Calculated properties

the reaction CH3CH(CH3)OH* → CH3CH(CH2)OH* + H* on Rh(111)
functional: rev-vdW-DF2
remark: this method missed its lab check
activation barrier from the adsorbed reactant: 0.68 eV
energy of the transition state relative to the gas-phase reactant: -0.15 eV